orthorhombic AgCu2AsS4 (Pmn21, #31) by MS1 (remark: doubtful: it includes the strain energy of another functional's geometry) -> formation energy -0.1 eV per atom
CdSn2Se2Te (I4/mmm) by LDA -> formation energy -0.4 eV per atom
TlNa4Cl5 (Immm) by r2SCAN+rVV10 (remark: doubtful: it includes the strain energy of another functional's geometry) -> formation energy -1.9 eV per atom
In2Ga3Al3Sb8 (P3m1) by HSE06 -> formation energy -0.2 eV per atom
monoclinic Hg3SnPb2As3Sb3 (Cm, #8) by r2SCAN+SOC (remark: doubtful: it includes the strain energy of another functional's geometry) -> formation energy 0.0 eV per atom
triclinic CuCrCl3Br (P1, #1) by r2SCAN (remark: not the ground state) -> formation energy -1.0 eV per atom
Ba2AgAu4Sb3 (P-4m2) by rSCAN (remark: doubtful: it includes the strain energy of another functional's geometry) -> formation energy -0.6 eV per atom
hexagonal LiVTe2 (P-6m2, #187) by PBEsol -> formation energy -0.4 eV per atom
tetragonal LiCu2SbS4 (I-42m, #121) by HSE06 (remark: doubtful: it includes the strain energy of another functional's geometry) -> formation energy -0.5 eV per atom
SrN6 (P21/m) by PBEsol+D3 -> formation energy -0.4 eV per atom [experimental value: SrN6 (Fddd): formation enthalpy = 1.7 kcal/mol]
tetragonal Rh5Co (P4/mmm, #123) by r2SCAN (remark: doubtful: it includes the strain energy of another functional's geometry) -> formation energy 0.0 eV per atom
hexagonal BiTlSeTe (P-6m2, #187) by PBEsol -> formation energy -0.3 eV per atom
trigonal NbTiMoTe6 (P3m1, #156) by LDA (remark: doubtful: it includes the strain energy of another functional's geometry) -> formation energy -0.4 eV per atom
tetragonal IrPtPd4Au2 (I4/mmm, #139) by PET-OMat-S (machine-learned potential) -> formation energy 0.0 eV per atom
tetragonal Ag2VCl5Br (I4mm, #107) by r2SCAN -> formation energy -0.9 eV per atom
tetragonal Pt6SiSb (P4/mmm, #123) by WC (remark: doubtful: it includes the strain energy of another functional's geometry) -> formation energy -0.2 eV per atom
monoclinic In3BP2Sb2 (Cm, #8) by PET-MAD-S 1.6+D3(BJ) (machine-learned potential) -> formation energy 0.0 eV per atom
tetragonal LaFePdSb2 (P4/nmm, #129) by PBEsol -> formation energy -0.7 eV per atom
NiCu5 (P-3m1) by MACE-MPA-0 (machine-learned potential) -> formation energy 0.0 eV per atom
rhombohedral Pb4GeSe3Te2 (R-3m, #166) by PET-OMat-S (machine-learned potential) -> formation energy -0.4 eV per atom
CaCu2S2 (P-3m1) by SevenNet-0 (machine-learned potential) -> formation energy -0.9 eV per atom
triclinic C6Al2Cl10N2S4 (P-1, #2) by r2SCAN+rVV10 -> formation energy -0.7 eV per atom
orthorhombic Cu2GeSe2Te (Imm2, #44) by HSE06 (remark: doubtful: it includes the strain energy of another functional's geometry) -> formation energy -0.3 eV per atom
triclinic C4H15B11Br6Pb (P-1, #2) by r2SCAN+D3(BJ) -> formation energy -0.3 eV per atom
cubic NaBa2O6I (Fm-3m, #225) by WC (remark: doubtful: it includes the strain energy of another functional's geometry) -> formation energy -1.8 eV per atom
monoclinic Al8N4AsP3 (Cm, #8) by r2SCAN -> formation energy -0.9 eV per atom
trigonal manganese disulfide (P-3m1, #164) by rev-vdW-DF2 -> formation energy -0.7 eV per atom [experimental value: MnS2 (Pa-3): formation enthalpy = -225.71 kJ/mol (298 K)]
orthorhombic Ca3AlNSb2 (Immm, #71) by revTPSS (remark: doubtful: it includes the strain energy of another functional's geometry) -> formation energy -0.9 eV per atom
δ-Pd2Al3 by TM -> formation energy -0.7 eV per atom
HfSiC2 (Pmm2) by rev-vdW-DF2 -> formation energy 0.4 eV per atom
rhombohedral Ba2OsBiO6 (R-3, #148) by MACE-MPA-0 (machine-learned potential) -> formation energy -2.0 eV per atom
orthorhombic PdIn3 (Pmmn, #59) by PET-OMat-S (machine-learned potential) -> formation energy -0.2 eV per atom